Calculated properties

Q: What does PBEsol give for a trigonal magnesium silicon arsenide(11-20) slab (space group P3m1) (6.0 Å thick layer)?
A: The surface energy per unit area is 0.42 J/m².

Q: What does revPBE give for trigonal AlBNP (space group P3m1)?
A: The volume per atom is 11.8 A^3/atom.

Q: What does HSE06@PBE give for the (11-20) surface of MgCdS2 (space group P3m1) (8.2 Å film)?
A: The calculated Eg^dir is 3.452 eV.

Task: estimate the PBE result for a neutral O vacancy in YZnAsO (space group P4/nmm) (32-atom cell, from the pure elements).
Answer: formation enthalpy 6.14 eV

Task: estimate the SevenNet-0 (machine-learned potential) result for a rhombohedral TiMoC2(10-10) slab (space group R-3m) (3.5 Å thick layer).
Answer: surface energy per unit area 2.35 J/m²

Task: estimate the r²SCAN result for cubic AuGa2 (space group Fm-3m).
Answer: density of states within about 0.2 eV of the Fermi energy 0.309 states/eV per atom and average electron speed at the Fermi level 11.71 10⁵ m/s

Q: What does LDA give for a nanosheet of 3R-molybdenum diselenide (1L)?
A: The directionally averaged hole effective mass (harmonic mean) is 0.647 m_e.

Task: estimate the PBE+D3(BJ) result for cubic Li6CdCl8 (space group Fm-3m).
Answer: CBM effective mass 0.49 m_e

Q: What does PBEsol give for a nanosheet of ordered Mo0.75W0.25S2?
A: The electron affinity is 4.14 eV.

Task: estimate the PBEsol result for a nanosheet of niobium disulfide.
Answer: density of states within about 0.4 eV of the Fermi energy 0.678 states/eV per atom

Q: What does PBEsol give for Se substituting for Cl in Sr2CrO4Cl (space group Pbcm) (1 in 4)?
A: The calculated largest gap near EF is 0.440 eV and the calculated E_LUMO − E_HOMO is 0.000 eV.

Q: What does r²SCAN give for Al3SbAs2 (space group Cmc21) (remark: doubtful)?
A: The CBM effective mass is 0.30 m_e.

Q: What does PBEsol give for a trigonal Cr2NCl(11-20) slab (space group P3m1) (4.7 Å thick layer) (remark: doubtful)?
A: The electron affinity is 4.51 eV.

Q: What does revPBE give for orthorhombic PtNiGeSi (space group Pmc21) (remark: doubtful: it includes the strain energy of another functional's geometry)?
A: The formation energy is -0.38 eV per atom.

Q: What does r²SCAN+rVV10 give for the (010) surface of orthorhombic NiGe (space group Pnma) (6.9 Å film)?
A: The density of states within about 0.2 eV of the Fermi energy is 0.469 states/eV per atom.

Q: What does r²SCAN give for monoclinic TaNbSe3 (space group P21/m) (remark: doubtful: it includes the strain energy of another functional's geometry)?
A: The formation energy is -0.94 eV per atom.